Computed values

trigonal TiSnSi₂O₈ (P3, trigonal) | HSE06 (remark: doubtful: it includes the strain energy of another functional's geometry) | energy of mixing from TiSiO4 and SnSiO4 in the P321 structure 0.294 meV/atom